At the harmonic transition-state theory on RPBE//rev-vdW-DF2 level, the reaction Rh(cyclo[CCHCHCHCH])(cod)* → Rh(cod)* + cyclo[CCHCHCHCH]* on Rh(111) (cod: 1,5-cyclooctadiene) (remark: an adsorbate's ring lies on the surface, and has nearly left its metal) shows a log10 of the forward rate constant in s⁻¹ (200 °C) of 7.6, a log10 of the forward rate constant in s⁻¹ (300 °C) of 8.6 and a log10 of the forward rate constant in s⁻¹ (400 °C) of 9.2.

At the LAK on r²SCAN geometries level, an O atom (bonded to 1 Ga and 2 Zn; 3.93 Å from the defect) at interstitial H (charge +1; as a hydroxyl; nearest metals Zn at 2.3 Å, Zn at 2.4 Å, Ga at 2.5 Å, Zn at 2.5 Å and Zn at 2.5 Å) in Ga-Zn-O in the amorphous phase (Ga:Zn at. ratio 1:2) (remark: such values missed their lab check; a learned potential made the glass) shows a quadrupole coupling C_Q of ¹⁷O of -3.89 MHz.

At the HSE06 on r²SCAN geometries level, an In atom (bonded to 6 O at 2.06 to 2.52 Å) in amorphous 1:4:1 indium-gallium-zinc oxide (quenched sample no. 4, free of defects) (remark: such values missed their lab check, which had only other elements; a learned potential made the glass) shows a quadrupole coupling C_Q of ¹¹⁵In of -173 MHz.

At the HSE06 level, iron incorporated on the indium sublattice (Fe$_{In}$) in rhombohedral indium gallium zinc oxide in R3m, #160 (modeled as ordered, net defect charge +1 e, N↑ − N↓ = 4) (remark: its small supercell probably lowers the symmetry) shows a distance from Fe to O (the 5th nearest O) of 2.11 Å, a stretching force constant between Fe and O (the 5th nearest O) of 0.3 eV/Å², a distance from Fe to O (the 6th nearest O) of 2.15 Å and a stretching force constant between Fe and O (the 6th nearest O) of -0.3 eV/Å².

According to r2SCAN, an Rh-atom interstitial in amorphous SiCN:H film material with hydrogen concentration of 21 at.% (total charge +2, E$_{F}$ halfway between the band edges, sample mean over cells with the metal at each cell's lowest-energy site) (remark: not checked against measurements; the glass is a bond-switching model; the guest binds to a flaw of the glass in some cells; the glass settled further in some cells; charge or spin leaves the guest in some cells) has a solution energy (against bulk Rh) of 2.50 eV and a solution energy (against a free Rh atom) of -2.91 eV.

According to r2SCAN, a Ga atom (bonded to 5 O; to 4 O without the defect; 3.95 Å from the defect) at an O vacancy (charge +2; the missing O was bonded to 3 Ga; nearest metals Ga at 2.2 Å, Ga at 2.3 Å, Ga at 2.4 Å, Ga at 2.9 Å and Ga at 3.3 Å) in amorphous Ga-Zn oxide (Ga:Zn = 5:1) (remark: such values missed their lab check; a learned potential made the glass) has a quadrupole coupling C_Q of ⁷¹Ga of -15.1 MHz and a field-gradient asymmetry η of 0.82.

According to LAK on r²SCAN geometries, a Ga atom (neighbours O at 1.90, 1.91, 1.92, 1.94 and 2.16 Å; nearest metal Zn at 2.75 Å; 4.41 Å from the defect) at an O vacancy (charge +1; the missing O was bonded to 1 Ga and 3 Zn; nearest metals Ga at 1.7 Å, Zn at 2.0 Å, Zn at 2.6 Å, Zn at 2.8 Å and Ga at 3.2 Å) in amorphous Ga-Zn oxide (Ga:Zn = 1:5) (remark: a learned potential made the glass; this form is never the stable one in HSE06) has a net s spin on the atom (in its PAW sphere) of 0.001 electrons, a net p spin on the atom (in its PAW sphere) of 0.002 electrons and a net d spin on the atom (in its PAW sphere) of 0.001 electrons.

According to r²SCAN+rVV10, the band of the umbrella of CH3 bonded to C (mixed with the wag of CH2 bonded to C and N; one mode per cell) at the reacting site after the step Ge-H* + Hf(NEtMe)4 → Ge-NEtMe* + HfH(NEtMe)3 on H–Ge(100)(2×1) with one Ge–H bond per dimer atom (lateral cell size 1.3 nm²) (remark: the product may have lower forms) has a share of the named motion in the band of 69 %.

According to r2SCAN, iron incorporated on the titanium sublattice (Fe$_{Ti}$) in rutile titanium dioxide in P4$_{2}$/mnm, #136 (total magnetization (μB): 5 for q = -1, 4 for q = -2) (remark: depends on the cell's size; this method missed its lab check) has a transition level above valence band (-1/-2) of 1.98 eV and a transition level below conduction band (-1/-2) of 0.24 eV.

According to rev-vdW-DF2//r²SCAN+rVV10, the reaction Hf(tfac)* + F* + Htfac(g) → Hf(tfac)2* + HF(g) (tfac = trifluoroacetylacetonate) at a top Hf atom (originally bonded to 6 F; already out on the surface, 6.3 Å from its lattice site) on fluorinated m-HfO$_{2}$($\bar{1}$11), F areal density 18.3 × 10¹⁴ cm⁻² (1.31 nm² supercell with the surface rebuilt) (remark: not checked against measurements; crowded by its periodic images; the surface has many rebuilt forms, and lower ones may exist; the surface is metastable, as it has a lower form) has a reaction energy of the ligand's uptake of -0.45 eV.

At the HSE06 on r²SCAN geometries level, a Zn atom (bonded to 4 O at 1.92 to 1.98 Å) (the lower in coupling of 2 such) in In-Zn-O in the amorphous phase (In:Zn at. ratio 1:5) (quenched sample no. 3, free of defects) (remark: such values missed their lab check; a learned potential made the glass) shows a quadrupole coupling C_Q of ⁶⁷Zn of 11.8 MHz.

According to rev-vdW-DF2, an ordered monolayer of the thiol C6H6S (R-SH → RS* + ½ H2, R = phenyl) on clean Cu(110) (packing density 3.72 molecules/nm², 1 per supercell) (remark: this kind of calculation missed its lab check; without the metal adatoms that real thiolates bind; such changes were mostly too negative; a thicker slab binds a little more weakly) has a change in work function on coating of -0.59 eV.

At the ωB97M-V//PBE0-D3(BJ) level, the gas-phase reaction CH2CHNCCH2 → CH2CNH + C2H2 (remark: not checked against measurements) shows a reaction enthalpy at 298 K of 141.0 kJ/mol.

According to HSE06-D3(BJ)//r²SCAN+rVV10, the reaction O-H* + O-ZrCl3* → (O)2ZrCl2* + HCl (later ligand exchange; following O-H* + ZrCl4 → O-ZrCl3* + HCl; the grafted Zr is bonded to one O and two OH of the surface) on hydroxylated hexagonal La$_{2}$O$_{3}$(0001) surface with 10.0 OH/nm² (1.20 nm² slab cell) (remark: not checked against measurements) has a reaction energy (to the separated products, at the best site found) of 1.80 eV.

According to harmonic transition-state theory on optB88-vdW//rev-vdW-DF2, the reaction SiClI* → SiCl* + I* on Si/Ti-terminated C54-TiSi2(131) (axes a < b < c) (remark: the same calculation in rev-vdW-DF2 missed its lab check on barriers; no saddle was found on the path; further bonds break past the saddle) has a log10 of the forward rate constant in s⁻¹ (200 °C) of 13.0, a log10 of the forward rate constant in s⁻¹ (300 °C) of 13.1, a log10 of the forward rate constant in s⁻¹ (400 °C) of 13.1 and a log10 of the backward rate constant in s⁻¹ (300 °C, per site at unit coverages) of 12.0.

At the transition-state theory on RPBE//r²SCAN+rVV10 level, the etch step (*O)3SiBr + HF(g) → (*O)3SiF + HBr(g) (HF replacing Br) on α-cristobalite SiO2(101) with 4.9 single silanols per nm² (1.63 nm² cell) (remark: r2SCAN+rVV10 missed its lab check on barriers) shows a log10 of the rate constant of crossing the barrier in s⁻¹ (from the adsorbed state, 25 °C) of -14.2, a log10 of the rate constant of crossing the barrier in s⁻¹ (from the adsorbed state, 250 °C) of -2.8 and a log10 of the rate constant of crossing the barrier in s⁻¹ (from the adsorbed state, 600 °C) of 3.3.

At the r2SCAN level, O interstitial near the SiO$_{2}$–Si(001) interface (7.0 Å into the Si from interface 1, bonded to 2 Si at charge 0, Fermi level at the VBM of Si, against O2 molecules) (remark: one site in one model; not checked against measurements) shows a formation energy (charge 0) of -2.87 eV.

According to transition-state theory on r²SCAN+rVV10, the etch step (*N)2(*NH)SiCl + HF(g) → (*N)2SiClF···*NH2 (HF adding across the Si-N back bond (to *NH)) on NH$_{2}$/NH-terminated β-Si$_{3}$N$_{4}$(0001) (6.0 NH$_{2}$/nm², 6.0 NH/nm²) (periodic slab with a lateral area of 1.50 nm²) (remark: this method missed its lab check on barriers; a higher saddle may lie on the way) has a log10 of the rate constant of crossing the barrier in s⁻¹ (from the adsorbed state, 25 °C) of -14.7 and a log10 of the rate constant of crossing the barrier in s⁻¹ (from the adsorbed state, 250 °C) of -3.0.

At the r²SCAN+rVV10 level, orthorhombic antipolar ZrO$_{2}$ (space group No. 61, Pbca) containing gallium on 6.25% of its cation sites and charge-balancing oxygen vacancies on 1.56% of its O sites (film constrained in plane to the (001) net of the polar phase, biaxially strained by -3%, own lowest-energy orientation, alloy modeled by one Zr$_{30}$Ga$_{2}$O$_{63}$ SQS) (remark: not checked against measurements) shows an energy relative to the polar Pca21 film of -64.4 meV per formula unit.

According to RPBE//rev-vdW-DF2, loss of NH$_{3}$ from Hf(N(CH$_{3}$)$_{2}$)4(NH$_{3}$)* to give Hf(N(CH$_{3}$)$_{2}$)4* + NH$_{3}$* on Hf/N-terminated HfN(100) (remark: this method puts whole depositions too far uphill) has a reaction energy (each species adsorbed separately) of -1.00 eV.

According to r2SCAN, indium interstitial migration in aluminum arsenide (path: the lowest for long-range travel, charge +1) (remark: a rival form or path lies close; not checked against measurements) has a migration barrier at a hydrostatic volume change of -1.5% of 0.621 eV, a migration barrier at a hydrostatic volume change of +1.5% of 0.635 eV, a migration barrier at -2% biaxial strain in the (001) plane in the most favourable orientation of 0.552 eV, a migration barrier at +2% biaxial strain in the (001) plane in the most favourable orientation of 0.611 eV, a migration barrier at -1% strain under uniaxial stress along [110] in the most favourable orientation of 0.584 eV and a migration barrier at +1% strain under uniaxial stress along [110] in the most favourable orientation of 0.597 eV.

At the harmonic transition-state theory on rev-vdW-DF2 level, the bond-breaking step MoF$_{5}$* → MoF$_{4}$* + F* on hydrogen-precovered molybdenum (110), 10.7 H nm⁻² (simulation cell of 1.12 nm² in the surface plane) (remark: this method missed its lab check on clean surfaces' barriers; an adsorbed state may be short-lived; may be too fast, as any rise to the separated fragments isn't counted) shows a log10 of the forward rate constant in s⁻¹ (200 °C) of 10.7, a log10 of the forward rate constant in s⁻¹ (300 °C) of 11.0 and a log10 of the forward rate constant in s⁻¹ (400 °C) of 11.3.

At the DD-PBE0 on HSE06 geometries level, gold incorporated on the gallium sublattice (Au$_{Ga}$) in gallium nitride (charge 0, spin 1, about Cs symmetry, nucleus: N with 3 Ga at 1.88 to 1.93 Å and 1 Au at 2.12 Å, 2.12 Å from the atom with the most spin, mean of 2 alike) (remark: the ground state is unsure) shows an isotropic ¹⁴N hyperfine coupling a of 3.49 MHz, an axial ¹⁴N hyperfine coupling b (A∥ = a + 2b) of 3.19 MHz, a quadrupole coupling eQVzz/h of ¹⁴N of 0.88 MHz and a net spin on the atom (in its Voronoi cell) of 0.163 electrons.

At the RPBE//rev-vdW-DF2 level, the reaction P(CH$_{3}$)$_{3}$* → P(CH$_{3}$)$_{2}$* + CH$_{3}$* on Al/Cu-terminated θ-CuAl$_{2}$(101) shows an activation barrier from the adsorbed reactant of 2.01 eV and an energy of the transition state relative to the gas-phase reactant of 1.54 eV.